DFT results

theta-Al2O3 (C2/m), vacancy of Al next to a vacancy of O, charge -2, spin 1/2, on the Al site with 4 O at a mean 1.77 Å and the O site with 3 Al at a mean 1.83 Å, about Cs symmetry / DFT-HSE06 / net spin on all the Al atoms: 0.65 electrons / net spin on all the O atoms: 0.35 electrons